{"compound": "Y3ScAl2N6", "space_group": "C2/m", "method": "HSE", "mean bond length at the Sc site for 6-fold coordination [angstrom]": 2.302, "mean bond length at the Y site for 6-fold coordination [angstrom]": 2.361}
{"compound": "La2CrO6 (001)", "space_group": "C2/c", "system": "thickness t = 4.0 Å", "method": "r²SCAN", "surface energy per unit area [J m⁻²]": 0.8}
{"compound": "ScNiSn", "space_group": "Pnma", "system": "(100) surface, 9.9 Å film", "method": "GAM", "DOS near E_F (about ±0.2 eV) [states/eV per atom]": 0.739}
{"compound": "Ti6IrPd", "space_group": "Pm-3", "system": "substitutional Ag impurity at the Ir site, 1 out of 4", "method": "r²SCAN", "lattice constant a [angstrom]": 5.035, "average of the 12 shortest interatomic distances from the doping site [angstrom]": 2.874, "volume change per atom [%]": 1.041}
{"compound": "CaMg2CdTe2Se2", "space_group": "I4/mmm", "method": "LDA", "remark": "doubtful: the cell and its end members may not have kept one structure", "ΔH_mix relative to CaMg2CdSe4 (I4/mmm) and CaMg2CdTe4 (I4/mmm) [meV/atom]": 29.90}
{"compound": "CrAl7", "space_group": "Fm-3m", "system": "neutral interstitial N atom, Al-rich environment, 32 atoms per supercell", "method": "HSE", "remark": "doubtful: it includes the strain energy of another functional's geometry", "formation energy E_f [eV]": -0.2}
{"compound": "LiRuO2", "space_group": "Pnnm", "method": "MACE-MPA-0 (machine-learned potential)", "V/N [Å³/atom]": 9}
{"compound": "LaRhGa5", "space_group": "P4/mmm", "system": "Zn substituting for Ga (12-fold site), 1 in 20", "method": "GGA-PBEsol", "DOS near E_F (about ±0.4 eV) [states/eV per atom]": 0.338}
{"compound": "Sc4PtNi3 (11-20)", "space_group": "R-3m", "system": "thickness t = 4.5 Å", "method": "GGA-PBEsol", "surface energy per unit area [J m⁻²]": 1.4}
{"compound": "ordered Ba2.5Sr0.5Mg2", "space_group": "P4/mmm", "system": "substitutional Y impurity at the Ba site (4-fold site), 1 out of 20", "method": "HSE", "DOS near E_F (about ±0.4 eV) [states/eV per atom]": 0.872}
{"compound": "Na2Pd3O4", "space_group": "Immm", "system": "substitutional Fe impurity at the Pd site (site 2 of 2), 1 out of 12", "method": "r²SCAN", "net μ_spin per cell [μ_B]": 4, "maximum site-projected spin moment [μ_B]": 3.508}
{"compound": "PtAgF4", "space_group": "Fmmm", "system": "substitutional Hg impurity at the Ag site, 1 out of 4", "method": "MACE-MPA-0 (machine-learned potential)", "substitutional energy [eV]": -0.6}